formula; space group; case; method; remark; result; measured
MgAgSeSO₆; Cm; -; SevenNet-l3i5 (machine-learned potential); -; formation energy from the elements -1.18 eV atom⁻¹; -
ilmenite-type CoMnO₃; -; -; r2SCAN meta-GGA; -; average volume per atom 9.5 Å^3/atom; -
InGaSSe₂; Cc; -; HSE06 hybrid DFT; -; theoretical minimum direct energy gap 2.458 eV; -
Sn₃TeSe₅; R3; (0001)-plane biaxial strain: +1.5%; rVV10; -; "energy relative to the unstrained structure 2.359 meV atom⁻¹; mean biaxial stress (tension positive) 0.960 GPa"; -
Zr₃S₄Te₂; P3̄m1; -; LDA+SOC; -; density of states within about 0.2 eV of the Fermi energy 0.272 states/eV per atom; -
hexagonal GST147; P3̄m1; uniaxial strain ε = +0.75% along [112̄0]; HSE06 hybrid DFT; -; theoretical VBM–CBM gap 0.52 eV; GeSb4Te7 (amorphous): optical gap = 0.5 eV (film, optical transmission)
Ti-Fe compound Ti₄Fe; I4/m; -; EAM (force field); -; "Voigt–Reuss–Hill shear modulus 27.19 GPa; modulus of elasticity (Hill average) 75.74 GPa; elastic stiffness c11 172.7 GPa; elastic stiffness c12 63.30 GPa; elastic stiffness c13 115.0 GPa; elastic stiffness c33 132.7 GPa"; -
Ni2AuAg3; P4/mmm; -; HISS; doubtful; lowest ω_opt(Γ) (< 0 if imaginary) 49.38 cm^-1; -
Sr-In compound Sr₅In; R32; -; MACE-MPA-0 (machine-learned potential); -; formation energy from the elements -0.03 eV atom⁻¹; -
CrMn2Ga; Fm-3m; -; BLYP; doubtful; total magnetic moment per atom 0.94 μ_B/atom; -
Ti₂SiGeO₈; I4̄m2; -; DFT (PBEsol); without LO-TO splitting; top zone-centre optical mode 969 cm^-1; -
SiGe; Pnnm; -; PET-OMat-S (machine-learned potential); -; average volume per atom 21.9 Å^3/atom; -